Simulation summary

Calculations on CsCu2Br3 [Cmcm, #63] (using the CsCu2I3 cell parameters) with PBE yield an average nearest-neighbor distance ⟨dNN⟩ of 2.710 angstrom and an average first-shell bond length around the Br site of 2.528 angstrom.
With PBEsol, we obtain for nickel germanide (NiGe) [Pnma, #62] (using the RhGe cell parameters) an average nearest-neighbor distance ⟨dNN⟩ of 2.418 angstrom and an average of the 6 shortest interatomic distances from the Ni site of 2.502 angstrom.
With PBEsol, we obtain for an isolated sheet of NbSSe (biaxial strain ε∥ = +2%) an average nearest-neighbor distance ⟨dNN⟩ of 2.514 angstrom, a thickness excluding van der Waals radii of 3.175 angstrom, a shortest Nb–X distance (X in the first shell) of 2.465 angstrom and a longest Nb–neighbour distance in the first coordination sphere of 2.611 angstrom.
Calculations on Sr2ZnTeO6 [C2/m, #12] (+1.5% equibiaxial strain in (001), other strain components zero) with PBEsol yield an average nearest-neighbor distance ⟨dNN⟩ of 2.080 angstrom, a shortest Sr–X distance (X in the first shell) of 2.520 angstrom and a longest Sr–neighbour distance in the first coordination sphere of 2.643 angstrom.
Calculations on an isolated sheet of BiSbTe3 (biaxial strain ε∥ = +0.5%) with PBEsol yield an average nearest-neighbor distance ⟨dNN⟩ of 3.044 angstrom, a thickness excluding van der Waals radii of 7.393 angstrom, a shortest Bi–X distance (X in the first shell) of 3.040 angstrom and a longest Bi–neighbour distance in the first coordination sphere of 3.227 angstrom.
With LDA, we obtain for Ba2ZrTiO6 [Amm2] (+3.38% shear strain between [010] and [100]) an average nearest-neighbor distance ⟨dNN⟩ of 2.107 angstrom, a shortest O–X distance (X in the first shell) of 1.849 angstrom and a longest O–neighbour distance in the first coordination sphere of 2.102 angstrom.
Calculations on VZrSe4 [P-6m2] (on the lattice of VReSe4) with rev-vdW-DF2 yield an average nearest-neighbor distance ⟨dNN⟩ of 2.559 angstrom and an average of the 6 shortest interatomic distances from the Zr site of 2.633 angstrom.
Calculations on Cd2NF [R-3m, #166] (under uniaxial strain of +1.5% in the [0001] direction, other dimensions fixed) with PBEsol yield an average nearest-neighbor distance ⟨dNN⟩ of 2.372 angstrom, a shortest F–X distance (X in the first shell) of 2.563 angstrom and a longest F–neighbour distance in the first coordination sphere of 2.563 angstrom.
With PBEsol, we obtain for Co3Pt2Ni3 [Pm, #6] (under uniaxial strain of +4.5% in the [010] direction, other dimensions fixed) an average nearest-neighbor distance ⟨dNN⟩ of 2.476 angstrom, a shortest Co–X distance (X in the first shell) of 2.420 angstrom and a longest Co–neighbour distance in the first coordination sphere of 2.697 angstrom.
Calculations on Fe4Co3Pd [Im-3m] (+3% uniaxial strain along [111], other dimensions held) with LDA yield an average nearest-neighbor distance ⟨dNN⟩ of 2.452 angstrom, a shortest Fe–X distance (X in the first shell) of 2.452 angstrom and a longest Fe–neighbour distance in the first coordination sphere of 2.517 angstrom.
With PBEsol, we obtain for mercury telluride (HgTe) [F-43m, #216] (using the CdTe cell parameters) an average nearest-neighbor distance ⟨dNN⟩ of 2.802 angstrom and an average of the 4 shortest interatomic distances from the Hg site of 2.802 angstrom.
Calculations on wurtzite cadmium sulphide (under uniaxial strain of +2.4% in the [0001] direction, other dimensions fixed) with PBEsol yield an average nearest-neighbor distance ⟨dNN⟩ of 2.540 angstrom, a shortest S–X distance (X in the first shell) of 2.540 angstrom and a longest S–neighbour distance in the first coordination sphere of 2.554 angstrom.